DFT results

rev-vdW-DF2 gives Al(acetylacetonate)(CH3)/RuAl(110) (Al/Ru-terminated) (acac: acetylacetonate) (remark: this method missed its lab check) a ΔE_form (ref. Al(s), CH4(g), H2O(g), H2(g)) of 1.87 eV.
r2SCAN+rVV10//rev-vdW-DF2 predicts that SiH2OC(CH3)(CHC(CH3)(O)) adsorbed on the Ir(100) surface (remark: the same calculation in rev-vdW-DF2 missed its lab check) has a reaction energy of formation from gaseous CH4, H2O, SiH4 and H2 of 1.75 eV.
DFT-HSE06 predicts that H interstitial in amorphous In-Sn-Zn-O (In:Sn:Zn = 4:1:1) (mean over 6 sites with 3 In around the hydroxyl's O, Fermi level at the conduction band minimum, against ½H2) (remark: a learned potential made the glass; not checked against measurements) has a defect formation energy, q = +1 of -1.16 eV.
HISS gives a near-interface oxygen interstitial in a-Al2O3/ML-MoS2 (0.2 Å into the monolayer MoS2 from interface 1, bonded to 1 S at charge 0, bonded to 1 Al + 1 S at charge -2, Fermi level at the VBM of monolayer MoS2, against O2 molecules) (remark: one site in one model; includes a wider rearrangement of the stack; the defect moves or rebonds away from this site; not converged with the cell's size; not checked against measurements) a formation energy (q = 0) of -0.57 eV.
HSE06+D3(BJ) predicts that a W vacancy near the interface of a-HfO2 on single-layer WSe2 (3.2 Å into the monolayer WSe2 from interface 1, at a site bonded to 6 Se, Fermi level at the VBM of monolayer WSe2, against bcc W) (remark: one site in one model; the carrier is trapped on other atoms nearby; a hybrid's energy for a metal is a doubtful reference; not checked against measurements) has a formation energy (q = -2) of 7.01 eV.
DFT-HSE06 gives oxygen interstitial near the heterointerface of an amorphous HfO2 film on amorphous InGa3Zn2O8 (3.1 Å into the amorphous HfO2 from interface 1, bonded to 1 Hf + 2 O at charge +2, bonded to 4 Hf at charge -2, Fermi level at the VBM of amorphous InGa3Zn2O8, against O2 molecules) (remark: one site in one model; its depth differs with its charge; not checked against measurements) a formation energy (q = +2) of -2.54 eV.
optB88-vdW//rev-vdW-DF2 gives CH3O on Ru(0001) with 1.9 chd nm⁻² preadsorbed (1.59 nm² cell, chd: 1,3-cyclohexadiene) (remark: the same calculation in rev-vdW-DF2 missed its lab check on clean surfaces) an energy of formation from CH4(g), H2O(g) and H2(g) of 0.41 eV.
optB88-vdW//rev-vdW-DF2 predicts that CH2C(CH2)NH2 adsorbate on Al/Cu-terminated η2-CuAl(001) slab (axes b < c < a) (remark: the same calculation in rev-vdW-DF2 missed its lab check) has an energy of formation from CH4(g), NH3(g) and H2(g) of 1.63 eV.
rev-vdW-DF2 predicts that CH2C(CH2)NH adsorbed on the Al-terminated NiAl(100) surface (remark: this method missed its lab check) has an energy of formation from CH4(g), NH3(g) and H2(g) of 0.82 eV.
RPBE//rev-vdW-DF2 gives acac adsorbed on Rh(100) (acac: acetylacetonate) (remark: the same calculation in rev-vdW-DF2 missed its lab check) an energy of formation from CH4(g), H2O(g) and H2(g) of 6.23 eV.
DFT-r2SCAN gives an In vacancy close to the interface between Al2O3 and the cation-terminated (001) surface of In0.5Ga0.5As (3.3 Å into the In0.5Ga0.5As from interface 2, the lower cation-terminated (001) face of In0.5Ga0.5As against Al2O3, at a site bonded to 4 As, Fermi level at the VBM of In0.5Ga0.5As, against tetragonal In) (remark: one site in one model; the defect moves or rebonds away from this site; not checked against measurements) a formation energy (q = +2) of 2.94 eV and a formation energy (q = +1) of 2.41 eV.
optB88-vdW//rev-vdW-DF2 gives CHOH on C6H6-precovered Mo(321) (1.2 C6H6/nm²) (1.67 nm² cell) (remark: the same calculation in rev-vdW-DF2 missed its lab check on clean surfaces) an energy of formation from CH4(g), H2O(g) and H2(g) of 0.93 eV.
r2SCAN+rVV10//rev-vdW-DF2 predicts that TaF adsorbed on Si-terminated TaSi2(10-12) precovered with 3.9 Cl per nm² (1.53 nm² cell) (remark: the same calculation in rev-vdW-DF2 missed its lab check on clean surfaces) has a formation energy, ΔE_form, using solid Ta, HF gas and H2 gas as references of -1.66 eV and an E_ads − E_ads(clean surface), positive if weaker of 0.17 eV.
optB88-vdW//rev-vdW-DF2 gives Zr(CH3O) adsorbed on Si-terminated ZrSi2(021) (axes c < a < b) (remark: the same calculation in rev-vdW-DF2 missed its lab check) a ΔE_form (ref. Zr(s), CH4(g), H2O(g), H2(g)) of -1.42 eV.
RPBE//rev-vdW-DF2 predicts that SiI2N(C(CH3)(NCH(CH3)2))(CH(CH3)2) on a CoSi2(110) surface with Co and Si atoms in its terminating layer (remark: the same calculation in rev-vdW-DF2 missed its lab check) has a ΔE_f (references: CH4(g), NH3(g), SiH4(g), HI(g), H2(g)) of 7.24 eV.
DFT-r2SCAN predicts that interstitial O near the interface of amorphous HfO2 on amorphous SiO2 (4.0 Å into the amorphous SiO2 from interface 1, bonded to 2 O at charge +2, bonded to 3 Hf at charge -2, Fermi level at the VBM of amorphous HfO2, against O2 molecules) (remark: one site in one model; the defect moves or rebonds away from this site; not converged with the cell's size; its depth differs with its charge; not checked against measurements) has a formation energy (q = -2) of 2.74 eV.
optB88-vdW//rev-vdW-DF2 gives SiCH3 at Ni-terminated Ni2Si(100) (δ phase, b < a < c axis convention) precovered by 13.4 Si per nm² (1.05 nm² cell) (remark: the same calculation in rev-vdW-DF2 missed its lab check on clean surfaces) an energy of formation from CH4(g), SiH4(g) and H2(g) of -0.23 eV and an E_ads − E_ads(clean surface), positive if weaker of 0.40 eV.
RPBE//rev-vdW-DF2 gives SiHCl2 adsorbed on Si-terminated MnP-type RhSi(011) (axes b < a < c) precovered with 8.8 Cl per nm² (1.58 nm² cell) (remark: the same calculation in rev-vdW-DF2 missed its lab check on clean surfaces; the layer rearranges into a higher form than its reference, and a lower one may exist; an adsorbed state may be short-lived) an energy of formation from HCl(g), SiH4(g) and H2(g) of 0.00 eV and an E_ads − E_ads(clean surface), positive if weaker of 2.01 eV.
r2SCAN+rVV10//rev-vdW-DF2 gives SiH3SiH2 on Si-terminated tetragonal WSi2(112) with 4.0 N(CH3)2 nm⁻² preadsorbed (1.24 nm² cell) (remark: the same calculation in rev-vdW-DF2 missed its lab check on clean surfaces) a formation energy with SiH4(g) and H2(g) as reference states of -0.51 eV and an E_ads − E_ads(clean surface), positive if weaker of 0.50 eV.
DFT-HSE06 gives oxygen interstitial near the heterointerface of an amorphous Al2O3 film on amorphous InGaZnO4 (3.0 Å into the amorphous InGaZnO4 from interface 2, bonded to 1 In + 1 O + 1 Zn at charge 0, bonded to 1 Al + 2 In + 1 Zn at charge -2, Fermi level at the VBM of amorphous InGaZnO4, against O2 molecules) (remark: one site in one model; includes a wider rearrangement of the stack; not converged with the cell's size; its depth differs with its charge; not checked against measurements) a formation energy (q = -2) of 4.00 eV.
RPBE//rev-vdW-DF2 predicts that cyclo[CCHCHCHCH] adsorbed on Ru/Si-terminated CsCl-type RuSi(110) precovered with 14.4 Si per nm² (0.97 nm² cell) (remark: the same calculation in rev-vdW-DF2 missed its lab check on clean surfaces) has a formation energy with CH4(g) and H2(g) as reference states of 7.17 eV and an E_ads − E_ads(clean surface), positive if weaker of -0.16 eV.
DD-PBE0 predicts that interstitial H in amorphous Al-Sn-Zn oxide (Al:Sn:Zn = 1:2:4) (mean over sites, Fermi level at the conduction band minimum, against ½H2) (remark: a learned potential made the glass; not checked against measurements; some of its traps are shallow in r2SCAN, and may ionise in a larger cell) has a defect formation energy, q = -1 of -0.44 eV.
DFT-r2SCAN predicts that a Si vacancy near the interface of Al2O3 on 4H-SiC(0001) (3.3 Å into the 4H-SiC from interface 1, the Si face, (0001), of 4H-SiC against Al2O3, at a site bonded to 4 C, Fermi level at the VBM of 4H-SiC, against Si) (remark: one site in one model; not checked against measurements) has a formation energy (q = -1) of 8.57 eV, a formation energy (q = -2) of 10.42 eV, a formation energy (q = -3) of 12.80 eV and a formation energy (q = -4) of 15.70 eV.
HISS gives missing As atom near the interface of a HfO2 film on GaAs(110) (0.9 Å into the GaAs from interface 1, the upper (110) face of GaAs against HfO2, at a site bonded to 3 Ga + 1 Hf, Fermi level at the VBM of GaAs, against grey As) (remark: one site in one model; includes a wider rearrangement of the stack; not converged with the cell's size; not checked against measurements) a formation energy (q = +1) of 1.43 eV, a formation energy (q = 0) of 2.42 eV and a formation energy (q = -1) of 3.20 eV.